Calculated properties

| compound | symmetry | system | functional | remark | result | measured |
|---|---|---|---|---|---|---|
| Sc3Ru2PdIn3 | P-62m | - | r2SCAN meta-GGA | - | density of states within about 0.2 eV of the Fermi level 0.757 states/eV per atom | - |
| ZnBaGe3(100) surface | I4mm | 9.4 Å film | r2SCAN meta-GGA | - | calculated band gap 0.00 eV | - |
| Ca6NiSb2 | P-62m | - | GGA-PBEsol | without LO-TO splitting | highest zone-center phonon frequency 227 cm⁻¹ | - |
| Y2C3N6 | R-3c | Ti-on-Y substitution, 1 in 8 | GGA-PBEsol | - | net spin moment of the cell 1 μB; largest spin moment on one atom 0.754 μB | - |
| NbRb2F2Br4(110) surface | C2/m | 5.9 Å film | r2SCAN meta-GGA | - | surface energy 0.07 J/m² | - |
| Ca3Pd2 | P4/mbm | - | HSE06 hybrid DFT | doubtful: it includes the strain energy of another functional's geometry | formation energy -0.65 eV per atom | - |
| MoVNb2 | Fm-3m | neutral Nb-on-Mo antisite defect, 32-atom cell | OFR2 | - | density of states within about 0.4 eV of the Fermi level 1.296 states/eV per atom | - |
| BaIr8P4 | P-1 | Te substituting for P, 1 in 8 | PET-OMat-S (machine-learned potential) | - | substitution energy 2.24 eV | - |
| GaZnMg4(110) surface | P4/mmm | 6.9 Å film | vdW-DF-C09 | doubtful: it includes the strain energy of another functional's geometry | surface energy 0.97 J/m² | - |
| Zr3C2S | P6_3/mmc | Si-on-C substitution, 1 in 16 | r2SCAN meta-GGA | - | substitution energy 2.52 eV | - |
| Al2WTi3C2 | P3m1 | - | HSE06 hybrid DFT | - | density of states within about 0.2 eV of the Fermi level 0.247 states/eV per atom | - |
| CdAl4Sb4S | R3m | (11-20) surface, 4.3 Å film | r2SCAN meta-GGA | - | electron affinity 3.56 eV | - |
| In2Ag6Au3 | - | (001) film, about 10 Å thick (on the ordered crystal's own axes), with Bi for the outermost Ag | GGA-PBEsol | - | mean distance to the nearest neighbour 2.863 Å; height between the outermost atoms 9.672 Å; distance from a replaced site to the nearest atom of the rest of the film 2.943 Å | - |
| Ga2Sc4CN | P-3m1 | neutral Ga-on-Sc antisite defect (next to 3 C), 32-atom cell | r2SCAN meta-GGA | - | density of states within about 0.4 eV of the Fermi level 0.426 states/eV per atom | - |
| AlCu7 | Fm-3m | neutral Cu monovacancy (next to 2 Al and 10 Cu), 32-atom cell | r2SCAN meta-GGA | - | mean outward shift of the defect site's first shell of neighbours -0.026 Å; largest shift of a host atom 0.062 Å | - |
| C40 chromium disilicide | P6_222 | - | CAM-B3LYP | - | calculated widest gap near the Fermi level 4.169 eV; calculated gap between filled and empty levels 4.169 eV | band gap 0.35 eV (C40, single crystal) |
| V2Ni13 | P-1 | (100) surface, 8.5 Å film | DFT-LDA | - | calculated band gap 0.00 eV | - |
| Zn8Ag3Sr3 | C2/m | - | r2SCAN+D4 | - | density of states within about 0.4 eV of the Fermi level 0.439 states/eV per atom | - |
| IrBaAs2(100) surface | Cmcm | 11.5 Å film | vdW-DF2 | - | density of states within about 0.2 eV of the Fermi level 0.442 states/eV per atom | - |
| Al4Pt3Co | R3 | - | GGA-PBEsol | - | volume 13.8 Å³ per atom | - |
| EuZn2SiGe | Cmcm | - | PBEsol+D3(BJ)+U | doubtful: it includes the strain energy of another functional's geometry | energy of mixing from EuZn2Si2 and EuZn2Ge2 in the I4/mmm structure 2.788 meV/atom | - |
| ScAgF4 | P21/c | (010) surface, 12.9 Å film | r2SCAN meta-GGA | - | ionization potential 6.68 eV | - |
| TaSe2 | P-6m2 | Ga substituting for Ta (site 3 of 3), 1 in 12 | optB88-vdW | doubtful: it includes the strain energy of another functional's geometry | substitution energy 2.62 eV | - |
| TiCu3 | P63/mmc | - | PET-OMAD-S (machine-learned potential) | - | shear modulus (Hill average) 43.11 GPa; Young's modulus (Hill average) 117.6 GPa; elastic constant C11 187.8 GPa; elastic constant C12 143.8 GPa; elastic constant C13 92.96 GPa; elastic constant C33 265.4 GPa | - |
| Au4GeP10 | R3m | neutral P-on-Au antisite defect (4-fold site), 30-atom cell | GGA-PBEsol | - | density of states within about 0.4 eV of the Fermi level 0.264 states/eV per atom | - |
| NaAg2PS4 | I-42m | neutral Ag-on-P antisite, 32-atom cell, from the pure elements | r2SCAN meta-GGA | - | formation energy 4.65 eV | - |
| FeVO4 | Imma | As substituting for O (next to 1 V), 1 in 16 | r2SCAN+rVV10 | - | net spin moment of the cell 3 μB; largest spin moment on one atom 3.900 μB | - |
| ullmannite-type IrSbSe | P213 | - | GW (G0W0 from r2SCAN) | - | calculated widest gap near the Fermi level 1.521 eV; calculated gap between filled and empty levels 1.521 eV | - |
| HgP2 | P4_32_12 | - | r2SCAN meta-GGA | - | mean electron effective mass 0.20 electron masses | - |
| AlCu2Ti | Fm-3m | Nb-on-Cu substitution, 1 in 16 | HSE06 hybrid DFT | doubtful: it includes the strain energy of another functional's geometry | substitution energy 1.09 eV | - |
| NbNaRb2OF5 | I4mm | neutral F monovacancy (4-fold site), 30-atom cell | HSE06 hybrid DFT | doubtful: the average over energy may be far from the value at the Fermi level itself, and can even change the other way | density of states within about 0.4 eV of the Fermi level 0.200 states/eV per atom | - |
| YHOSe | P21/m | (100) surface, 10.3 Å film | HSE06 hybrid DFT | - | electron affinity 2.54 eV | - |